{"compound": "nitrogen diffusion along the CSL heterointerface of Cu(111) and Ti(0001)", "system": "CSL-type match of 4:3 surface cells, in-plane rotation 30°, Ti strain -0.6% and -0.6%", "method": "GGA-PBEsol", "remark": "the same calculation in r2SCAN missed its lab check; an idealized interface; the defect probably lies lower away from the interface", "energy of the N interstitial relative to the lowest-energy N configuration there [eV]": 0.00}